First-principles data

W(CH₃NCH₂)* dissociation to W* + CH₃NCH₂* over the Si-terminated tetragonal WSi₂(112) slab was studied in harmonic transition-state theory on rev-vdW-DF2 (remark: this method missed its lab check on barriers; the surface itself rearranges; an earlier saddle may be higher), where its common logarithm of the rate constant of the back reaction in s⁻¹ per site, at 300 °C and unit coverages equals 9.4.